Calculated properties

Q: What does DFT (r2SCAN) give for monoclinic K₂Mg₂O₃ in P2₁/c?
A: The volume is 15.0 Å³ per atom.

Task: estimate the r2SCAN+rVV10 result for rhombohedral ordered SrSe₀.₇₅S₀.₂₅ in R3̄m.
Answer: E_f -2.41 eV per atom

Q: What does the study of doping limits (r2SCAN+rVV10, against HSE06's band edges) give for monoclinic Na₂ZnGeO₄ in Pc?
A: The n-type doping limit below the conduction band minimum is -0.173 eV and the p-type doping limit above the VBM is 1.58 eV.

Task: estimate the hybrid DFT (HSE06) result for triclinic Ga₃Mo(NO₂)₄(NO₃)₁₆ in P1.
Answer: calculated direct band gap 1.81 eV

Q: What does band alignment in G0W0 (on r2SCAN's bands) give for the (0001) surface of BaAl2O4 in P6322 (remark: from the mean of two faces 1.0 eV apart; about 0.4 eV more on a face of like energy)?
A: The ionisation potential of the most stable crystal face from one-shot GW is 7.67 eV and the electron affinity from one-shot GW is 0.90 eV.

Q: What does DFT (r2SCAN) give for monoclinic YFeSi₂ in P2₁/m?
A: The rigidity modulus is 76 GPa and the E-modulus is 182 GPa.

Q: What does DFT (r2SCAN) give for the (312) surface of Th2Ge in I4/mcm?
A: The specific surface energy is 1.36 J m-2.

Q: What does DFT (r2SCAN) give for cubic UNi₄Cu in F4̄3m?
A: The D_calc is 11.45 g/cm3, the formation energy ΔEcp relative to the most competing phases is -13 meV atom⁻¹, the cohesion energy is 4.87 eV per atom and the density of states at the Fermi energy is 0.56 per eV per atom.